First-principles data

| compound | space group | system | theory | remark | result |
|---|---|---|---|---|---|
| PtCoNiCuRu₄ | I4mm, tetragonal | - | PBEsol | - | calculated VBM–CBM gap 0.00 eV |
| Zr2Zn3In3 | Pmmm | Mo substituting for Zr, 1 in 8 | LDA | doubtful: it includes the strain energy of another functional's geometry | substitution energy 2.15 eV |
| Ta₂AuAl intermetallic | I4/mmm, tetragonal | (100) slab, 9.7 Å thin film | LDA | - | electron work function 4.49 eV |
| cobalt gallium germanide Co₅Ga₄Ge | P4/mmm, tetragonal | (110) slab, 8.0 Å thin film | r2SCAN | doubtful | surface formation energy 1.39 J m-2 |